We ran transition-state theory on optB88-vdW//r2SCAN+rVV10 on MoO2Br2 adsorbed on OH/NH-covered β-Si$_{3}$N$_{4}$(0001), with 6.0 OH nm⁻² and 6.0 NH nm⁻² (1.50 nm² cell, gas at 10 Pa) (remark: not checked against measurements; the slab has a lower form) and found that its base-10 logarithm of the equilibrium fractional coverage of the intact adsorbate at 250 °C, without reactions is -6.7.
When bis(cyclopentadienyl)ruthenium adsorbed on a full inhibitor layer of (dimethylamino)trimethylsilane (bound by SiMe3(NMe2) + H* → SiC3H9* + C2H7N; 2.8 per nm²) on a-SiO$_{2}$ (4.1 OH/nm²) (1.45 nm² cell, gas at 10 Pa) is calculated with transition-state theory on r2SCAN+rVV10 (remark: not checked against measurements; one patch of a glass that a learned potential made; the slab has a lower form; with estimated vibrations), the base-10 logarithm of the equilibrium fractional coverage of the intact adsorbate at 250 °C, without reactions is -8.0.
When H2 adsorbed on a full inhibitor layer of hexamethyldisilazane (bound by SiMe3(NHSiMe3) + H* → SiC3H9* + SiC3H11N; 2.7 per nm²) on a-Al$_{2}$O$_{3}$ (7.2 OH/nm²) (1.11 nm² cell, gas at 10 Pa) is calculated with transition-state theory on optB88-vdW//r2SCAN+rVV10 (remark: r2SCAN+rVV10 missed its lab check on layers' densities and losses; one patch of a glass that a learned potential made; the slab has a lower form), the base-10 logarithm of the equilibrium fractional coverage of the intact adsorbate at 250 °C, without reactions is -7.9.
When RuO4 adsorbed on a full inhibitor layer of 1,3-dimethylimidazol-2-ylidene (bound by IMe → C5H7N2* + ½ H2; 3.8 per nm²), less one molecule per cell, on Ru (0001), bare (1.57 nm² cell, gas at 10 Pa) is calculated with transition-state theory on r2SCAN+rVV10 (remark: not checked against measurements; with estimated vibrations), the base-10 logarithm of the equilibrium fractional coverage of the intact adsorbate at 250 °C, without reactions is 0.0.
We ran transition-state theory on r2SCAN+rVV10 on tetrakis(dimethylamido)hafnium adsorbed on a full inhibitor layer of 1,3-diisopropylimidazol-2-ylidene (bound by IiPr → C9H15N2* + ½ H2; 1.3 per nm²), less one molecule per cell, on W (110), bare (1.48 nm² cell, gas at 10 Pa) (remark: not checked against measurements; with estimated vibrations) and found that its base-10 logarithm of the equilibrium fractional coverage of the intact adsorbate at 250 °C, without reactions is 0.0.
When Hf(NO3)4 adsorbed on bare TiN(100) (1.16 nm² cell, gas at 10 Pa) is calculated with transition-state theory on rev-vdW-DF2//r2SCAN+rVV10 (remark: not checked against measurements; a lower, reacted state exists; the adsorbed molecule has a nearly broken bond), the base-10 logarithm of the equilibrium fractional coverage of the intact adsorbate at 250 °C, without reactions is 0.0.
When pyridine adsorbed on Cu (111), bare (0.88 nm² cell, gas at 10 Pa) is calculated with transition-state theory on r2SCAN+rVV10, the base-10 logarithm of the equilibrium fractional coverage of the intact adsorbate at 250 °C, without reactions is -3.7.
We ran transition-state theory on r2SCAN+rVV10 on MoCl5 adsorbed on a full inhibitor layer of butanethiol (bound by BuSH → C4H9S* + H*; 0.8 per nm²) on adsorbate-free amorphous HfO$_{2}$ (1.19 nm² cell, gas at 10 Pa) (remark: not checked against measurements; one patch of a glass that a learned potential made; with estimated vibrations) and found that its base-10 logarithm of the equilibrium fractional coverage of the intact adsorbate at 400 °C, without reactions is 0.0.
When PCl3 adsorbed on Si(100)-(2×1):H with one H per dimer atom (1.18 nm² cell, gas at 10 Pa) is calculated with transition-state theory on r2SCAN+rVV10 (remark: not checked against measurements), the base-10 logarithm of the equilibrium fractional coverage of the intact adsorbate at 250 °C, without reactions is -9.5.